First-principles data

(100) GeSi3Zr2 surface [C2], thickness t = 4.5 Å; LDA; N(E) within ~0.2 eV of E_F 0.597 states/eV per atom
Al4La [I4/mmm]; GGA-PBEsol; N(E) within ~0.2 eV of E_F 0.507 states/eV per atom
alpha-Sr2CrO4 [I4/mmm], (001) surface, 6.3 Å film; r²SCAN; N(E) within ~0.2 eV of E_F 0.450 states/eV per atom; degree of spin polarisation around E_F 100 %; maximum local spin moment 1.643 Bohr magnetons
InTe, (110) film, about 11 Å thick, with Cd for the outermost In; GGA-PBE (remark: doubtful); N(E) within ~0.2 eV of E_F 0.406 states/eV per atom
C3Ti2V [Immm]; r²SCAN; N(E) within ~0.2 eV of E_F 0.311 states/eV per atom
NiAl2 [P-3m1]; GGA-PBEsol; N(E) within ~0.2 eV of E_F 0.385 states/eV per atom; Fermi velocity averaged over the Fermi surface 6.347 10⁵ m/s
Mn3Ir, (0001) film, about 8 Å thick; r²SCAN; N(E) within ~0.2 eV of E_F 1.068 states/eV per atom
L10 PdPt; rev-vdW-DF2; N(E) within ~0.2 eV of E_F 1.913 states/eV per atom; Fermi velocity averaged over the Fermi surface 3.221 10⁵ m/s
(0001) alpha-cobalt surface [P6_3/mmc], thickness t = 5.9 Å; GGA-PBE; N(E) within ~0.2 eV of E_F 1.139 states/eV per atom; degree of spin polarisation around E_F -73.66 %; maximum local spin moment 1.788 Bohr magnetons
W2MoSi6 [C2/m], (100) surface, 11.8 Å film; GGA-PBE; N(E) within ~0.2 eV of E_F 0.475 states/eV per atom
CaCo2As2 [I4/mmm], (101) surface, 11.0 Å film; GGA-PBEsol; N(E) within ~0.2 eV of E_F 0.705 states/eV per atom; degree of spin polarisation around E_F 9.38 %; maximum local spin moment 0.222 Bohr magnetons
(100) AgCuIn4 surface [I422], thickness t = 10.2 Å; r²SCAN; N(E) within ~0.2 eV of E_F 0.413 states/eV per atom
CuAsS, (001) film, about 11 Å thick; GGA-PBE; N(E) within ~0.2 eV of E_F 0.422 states/eV per atom
(100) NiPtSi2Ti2 surface [Pmn2_1], thickness t = 3.7 Å; r2SCAN+rVV10; N(E) within ~0.2 eV of E_F 0.719 states/eV per atom
(001) tetragonal tungsten disilicide surface, thickness t = 15.7 Å; r²SCAN; N(E) within ~0.2 eV of E_F 0.272 states/eV per atom
WC-type niobium nitride [P-6m2]; BLYP; N(E) within ~0.2 eV of E_F 0.122 states/eV per atom